Computed values

reaction Mo(C6H6)* + O* → Mo(cyclo[CCHCHCHCHCH])* + OH* on Mo(111) / harmonic transition-state theory on optB88-vdW//rev-vdW-DF2 (remark: the same calculation in rev-vdW-DF2 missed its lab check on barriers) / log10 of the forward rate coefficient in s⁻¹ per surface site at 200 °C, for unit coverages of the reactants: -0.5 / log10 of the forward rate coefficient in s⁻¹ per surface site at 300 °C, for unit coverages of the reactants: 1.7 / log10 of the forward rate coefficient in s⁻¹ per surface site at 400 °C, for unit coverages of the reactants: 3.3 / log10 of the reverse rate constant in s⁻¹ at 300 °C, per site at unit coverages: 6.3
the reaction cyclo[CCHCHCHCHCH]* → cyclo[CCCHCHCHCH]* + H* on Ru(10-11) / harmonic transition-state theory on rev-vdW-DF2 (remark: this method missed its lab check on barriers) / log10(k_f/s⁻¹) at 200 °C: 9.3 / log10(k_f/s⁻¹) at 300 °C: 10.0 / log10(k_f/s⁻¹) at 400 °C: 10.5 / log10 of the reverse rate constant in s⁻¹ at 300 °C, per site at unit coverages: 7.1